Formula	System	Functional	Remark	Highest overall climb for the wall to pass the defect (easier direction) [eV]	Highest overall climb for the wall to pass the defect (harder direction) [eV]
Y in place of Ti at the head-to-tail 90° domain wall on (101) in tetragonal PbTiO3	charge -1, defect at (0.5, 0.5, 0.5) of the non-polar parent's cell, one defect per 89 Å² of wall	r²SCAN on r²SCAN+rVV10 geometries	not checked against measurements; the periodic cell distorts the wall's potential step; uncorrected for its images' field, which can attract the wall; a lower bound	0.180	0.181
Al substituting for Hf at the 180° domain wall on (010) in ferroelectric orthorhombic (Pca2_1) HfO2	tetragonal pattern conserved, polar layers in registry, ε_biax = -1% perpendicular to the polar axis, q = -1, defect at (0, 0, 0) in fractional coordinates of the non-polar parent cell, 53 Å² of wall per defect, O remains in its cation tetrahedron during motion	LDA on r²SCAN+rVV10 geometries	not checked against measurements; the wall slides freely from some places; uncorrected for its images' field, which can attract the wall	0.439	0.439